Simulation summary

compound, space group, case, method, remark, result
orthorhombic CoPSe (cobalt phosphoselenide), Pca2₁, -, r²SCAN+rVV10, -, calculated maximum gap around the Fermi energy 1.064 eV; calculated energy gap between occupied and unoccupied states 1.064 eV
monoclinic Ag2 Sr1 Te2, C2/c, "(010)-oriented surface, 8.8 Å thin film", DFT-HSE06, -, avg. NN distance rNN 2.821 Å; geometric slab thickness excluding atomic radii 7.194 Å; minimum nearest-neighbour distance 2.694 Å
hexagonal Sn2 V1, P6₂22, -, r²SCAN+rVV10, -, total magnetic moment per atom 0.33 Bohr magnetons per atom
tetragonal Co2 Ga2 Y1, I4/mmm, "tantalum-on-yttrium substitution, substitution level 1/5", DFT-PBEsol, -, energy of substitution 2.63 eV
hexagonal Au3 Hf3 Ir2, P6̄2m, "lithium-on-gold substitution, substitution level 1/9", HSE12s, doubtful, DOS within ~0.4 eV of EF 0.377 states/eV per atom
tetragonal Ge1 Hf4 Sn1, P4/mcc, -, DFT-HSE06, doubtful: it includes the strain energy of another functional's geometry, E_f -0.55 eV per atom
monoclinic Na2 Sb1 Sc1 Te4, P2/m, "neutral tellurium antisite on the antimony site, 32-atom simulation cell", DFT-r2SCAN, -, average nearest-neighbor outward relaxation at the defect site 0.024 Å; maximum host-atom displacement 0.065 Å
hexagonal C2 Ge1 Nb4 Si1, P6̄m2, "oxygen-on-carbon substitution, substitution level 1/8", DFT-PBEsol, -, energy of substitution -1.38 eV